First-principles data

LiBeF3 (Ama2) | r2SCAN+rVV10 | density 1.85 g/cm³ | energy above competing phases 51 meV/atom | cohesive energy 5.00 eV/atom
C3 La2 (I4/mmm) | r2SCAN+rVV10 | density 6.22 g/cm³ | energy above competing phases 58 meV/atom | cohesive energy 6.58 eV/atom | states at Fermi level 0.36 per eV per atom; vs expt.: C3 La2 (I-43d): density 6.078 g/cm³ (X-ray)
B4 Cr2 Fe3 (Immm) | a learned potential, quasi-harmonic to first order, on a structure that the potential relaxed and DFT didn't | thermal expansion along c at 300 K by a learned potential 3.9 10⁻⁶/K
Ag2 Lu1 (I4/mmm) | r2SCAN | energy of formation -0.31 eV/atom
Ir1 Mo3 (Pm-3n) | PBEsol | net moment 0.00 μB/atom
rock-salt BaO | r2SCAN with spin-orbit coupling | inversion energy by r2SCAN (negative if inverted) 2.29 eV
HgCrO4 (Imma), no spin | r2SCAN+rVV10 | density 6.24 g/cm³ | cohesive energy 3.96 eV/atom; vs expt.: HgCrO4 (monoclinic): density 6.06 g/cm³ (298 K)
CaSnTe2 (P4/nmm) | DD-r2SCANH with spin-orbit coupling | excess of the least direct gap over the band gap by DD-r2SCANH 0.02 eV
RbBF4 (I41/amd) | r2SCAN | density 3.22 g/cm³ | energy above competing phases -295 meV/atom | cohesive energy 4.99 eV/atom
Pb1 Te2 Zn1 (P3m1) | HSE06 | calculated least direct gap 1.57 eV
YAgS2 (I41md) | r2SCAN with independent particles and HSE06's gap, where absorption reaches 1 per μm (remark: by direct transitions alone, 1.35 eV above the indirect gap) | photon energy at which absorption reaches 1 per μm 3.23 eV
Bi2 Mo1 O6 (Aea2) | r2SCAN | density 7.99 g/cm³ | energy above competing phases -18 meV/atom | cohesive energy 4.77 eV/atom; vs expt.: Bi2 Mo1 O6 (γ, Pca21): density 8.26 g/cm³ (observed density)
In5 Li1 Te8 (P-42m) | r2SCAN+rVV10 | density 5.44 g/cm³ | energy above competing phases 6 meV/atom | cohesive energy 3.00 eV/atom
Na3PO4 (P21/m) | r2SCAN | volume 13.2 Å³/atom
In1 Ni2 Sn3 (Fmm2) | r2SCAN | width of the hyperbolic range of photon energy 0.00 eV | chroma C* 4 | lightness L* 81 | redness a* 4 | yellowness b* 1 | least plasma energy over polarisations 5.12 eV
orthorhombic CaBr2 | rev-vdW-DF2 | net moment 0.00 μB/atom
Bi2 O5 Ti1 (Cmc2_1) | r2SCAN | density 7.30 g/cm³ | energy above competing phases 13 meV/atom | cohesive energy 5.00 eV/atom
rhombohedral PrOF | r2SCAN+rVV10 | volume 15.2 Å³/atom
Cd2 Mg1 O6 Te1 (R3) | r2SCAN | volume 11.6 Å³/atom
Cl1 In1 S4 Sb2 (C2/m) | r2SCAN+rVV10 | energy of formation -0.59 eV/atom
B2 Si1 Tc5 (I4/mcm) | PBEsol | net moment 0.00 μB/atom
Cl4 I1 Sc1 (C2/c) | r2SCAN+rVV10 | change of the mean refractive index with pressure 72.20 10⁻³ per GPa | largest acousto-optic figure of merit for longitudinal sound 97.01 10⁻¹⁵ s³/kg | largest Brillouin figure n⁷p²/ρv 1843.2 10⁻⁹ m² s/kg
N2 Na2 Ti1 (Ibam) | r2SCAN | energy of formation -0.89 eV/atom
lautite (CuAsS) (Pnma) | HSE06+D3 | net moment 0.00 μB/atom